[r2SCAN+rVV10] adsorbate-free W(110), surface W atom (bonded to H and 10 W, and to C and Pt of the adsorbate; 0.1 Å above the adsorbate-free surface's top heavy atom) beside intact adsorbed Pt(MeCp)Me3, θ = 0.88 nm⁻² (remark: partly dissociated, with a bond stretched by over 18%; at best metastable, as a reacted form is lower): bond length W-H = 1.99 Å, shortest bond length W-W = 2.73 Å, longest bond length W-W = 3.28 Å, bond length W-C (to the adsorbate) = 2.45 Å, bond length W-Pt (to the adsorbate) = 2.64 Å